Formula	Case	Theory	Remark	Result
AlH2I adsorbed on the Al/Sc-terminated Al3Sc(111) surface	-	rev-vdW-DF2	some starts fell apart, so it may be short-lived	shortest bond from adsorbate Al to surface Al 2.61 Å; shortest bond from adsorbate Al to surface Sc 2.87 Å; shortest bond from adsorbate H to surface Al 1.85 Å; shortest bond from adsorbate H to surface Sc 2.10 Å; shortest bond from adsorbate I to surface Sc 3.10 Å; longest Al-H bond length within the adsorbate 1.88 Å
AlH3Cl surface species on an Al3Ti(110) slab with aluminum termination	-	rev-vdW-DF2	some starts fell apart, so it may be short-lived	shortest bond from adsorbate Al to surface Al 2.58 Å; shortest bond from adsorbate Al to surface Ti 2.72 Å; shortest bond from adsorbate H to surface Al 1.76 Å; shortest bond from adsorbate H to surface Ti 1.86 Å; Al-Cl bond length within the adsorbate 2.14 Å; longest Al-H bond length within the adsorbate 1.95 Å
Al(N(CH3)2)2(EtCp) adsorbed on Al-terminated RuAl(100)	-	rev-vdW-DF2	-	shortest bond from adsorbate Al to surface Al 2.42 Å; shortest bond from adsorbate Al to surface Ru 2.60 Å; shortest bond from adsorbate C to surface Al 2.10 Å; shortest bond from adsorbate N to surface Al 2.11 Å; longest C-C bond length within the adsorbate 1.59 Å; Al-C bond length within the adsorbate 2.35 Å
Al(N(CH3)2)Cl2 adsorbed on Al-terminated γ-TiAl(110)	-	rev-vdW-DF2	-	shortest bond from adsorbate Al to surface Al 2.77 Å; shortest bond from adsorbate Al to surface Ti 2.79 Å; shortest bond from adsorbate N to surface Al 2.00 Å; shortest bond from adsorbate Cl to surface Al 2.38 Å; Al-N bond length within the adsorbate 1.99 Å; C-N bond length within the adsorbate 1.48 Å
Al(CH3O)(CH3)2 adsorbed on Al-terminated Al3Ta(110)	-	rev-vdW-DF2	-	shortest bond from adsorbate Al to surface Al 2.71 Å; shortest bond from adsorbate Al to surface Ta 2.79 Å; shortest bond from adsorbate C to surface Al 2.17 Å; shortest bond from adsorbate O to surface Al 1.90 Å; longest Al-C bond length within the adsorbate 2.30 Å; Al-O bond length within the adsorbate 1.88 Å
Al(CH3CH(CH2)CH3)3 adsorbed on Al-terminated θ-CuAl2(001) precovered with 1.1 acac per nm²	1.83 nm² cell, acac: acetylacetonate	rev-vdW-DF2	the surface itself rearranges	shortest bond from adsorbate Al to surface Al 2.67 Å; shortest bond from adsorbate C to surface Al 2.16 Å; longest Al-C bond length within the adsorbate 2.38 Å; longest C-C bond length within the adsorbate 1.55 Å; Al-H bond length within the adsorbate 2.01 Å